[r2SCAN meta-GGA] Ni₂ScGe₃ [I4/mmm, No. 139]: magnetic moment = 0.0 μB/atom
[r2SCAN meta-GGA] MnCoGe [Pnma], (101) surface: surface energy σ = 1.4 J m-2
[r2SCAN meta-GGA] MoCu3Si8P12 [P1]: volumetric mass density = 3.37 g cm⁻³, formation energy ΔEcp relative to the most competing phases = 110 meV atom⁻¹, cohesive energy per atom = 4.16 eV/atom, DOS at the Fermi level = 0.24 per eV per atom
[r2SCAN meta-GGA] Ti₆GeN [R-3m, No. 166]: E_form = -0.7 eV/atom
[RPBE] Pd20Sb7 [R-3] (remark: −1.77 eV on another face): DFT-RPBE ΔΔE_ads(H − O) = -2.04 eV
[r2SCAN meta-GGA] ferroelectric orthorhombic HfO₂ (210) surface: surface energy σ = 1.6 J m-2
[r²SCAN+rVV10] BaCaAlF7 [P2/c]: bulk modulus = 74 GPa
[band alignment in G0W0 (on r²SCAN's bands)] TlCsO₂ (11-22) surface [P6₃/mmc, No. 194] (remark: about 1.2 eV less on a face of like energy): G₀W₀ ionisation potential (IP) = 4.62 eV, depth of the G0W0 quasiparticle conduction band edge below the vacuum level = 2.40 eV, VBO for holes coming from GaAs (G₀W₀, most stable face) = -1.12 eV, limiting band-offset barrier for carriers from GaAs (G₀W₀) = -1.12 eV
[r²SCANh] Ga₈Ag₇TlO₁₆ [C2/m, No. 12]: volume per atom = 12 Å^3/atom
[r²SCAN+U] ScVO3 [Pnma], (121) surface (remark: with the H2O split): E_ads (H₂O, metal/metalloid ion site) = -1.58 eV, adsorption energy difference (H₂O minus NH₃) at a metal or metalloid cation site = -0.23 eV
[r²SCAN+U] W₁₆Sr₇LiO₄₈ [P1, No. 1]: magnetic moment = 0.2 μB/atom
[r²SCAN+rVV10] SnTi₃ [Pm-3m, No. 221]: bulk modulus = 112 GPa